{"formula": "amorphous InGaZnO_x (In/Ga/Zn molar ratio 1/4/1)", "case": "Ga atom (bonded to 4 O; 3.80 Å from the defect) at an O vacancy holding one H (charge +1; as H on metal; the missing O was bonded to 1 In, 1 Ga and 1 Zn; nearest metals Ga at 1.9 Å, In at 2.1 Å, Zn at 2.2 Å, Ga at 3.5 Å and Zn at 3.6 Å)", "xc": "LAK on r²SCAN geometries", "remark": "such values missed their lab check; a learned potential made the glass", "⁷¹Ga quadrupole coupling constant (C_Q) [MHz]": 20.3}